DFT results

## Sr2PtAg (P4/mmm)
r2SCAN results
ε1 at 633 nm: -0.26
imaginary permittivity ε″ at 633 nm: 17

## RuOBr2 (Immm)
HSE06 results
max. abs. magnetic moment per Ru atom (within atomic spheres): 0.80 μ_B

## AgIrTe2 (R-3m, rhombohedral)
r2SCAN+rVV10 results
electron effective mass m*: 0.26 m0

## Sc3AsN (Cmcm, orthorhombic)
r2SCAN results
imaginary part of the dielectric constant due to interband transitions at 0.5 eV: 23
imaginary part of the dielectric constant due to interband transitions at 0.75 eV: 20
imaginary part of the dielectric constant due to interband transitions at 1 eV: 12
imaginary part of the dielectric constant due to interband transitions at 1.25 eV: 13
imaginary part of the dielectric constant due to interband transitions at 1.5 eV: 11
imaginary part of the dielectric constant due to interband transitions at 2 eV: 9.0

## ordered Cs0.75Li0.25Br (Pnma, orthorhombic)
r2SCAN+rVV10 results
⟨q_Bader⟩(Cs): 0.84 e
⟨q_Bader⟩(Li): 0.89 e
⟨q_Bader⟩(Br): -0.85 e

## SrZnAl3 (I4mm, tetragonal)
r2SCAN results
reflectivity for light of wavelength 450 nm: 60 %
reflectivity for light of wavelength 550 nm: 56 %
reflectivity for light of wavelength 633 nm: 58 %
reflectivity for light of wavelength 650 nm: 58 %

## ordered Ta2.5Nb2.5Ir (C2/m, monoclinic)
r2SCAN results
formation energy from the elements: -0.3 eV/atom

## Ti2PdAu (P4/mmm, tetragonal)
r2SCAN results
electric field gradient Vzz at Ti: 1.16 ×10²¹ V/m²
quadrupole asymmetry parameter for titanium: 0.27
Ti quadrupolar coupling magnitude: 6.91 MHz
position of the highest-frequency peak in the titanium NQR spectrum: 1.47 MHz
electric field gradient Vzz at Pd: -4.15 ×10²¹ V/m²
quadrupole asymmetry parameter for palladium: 0.00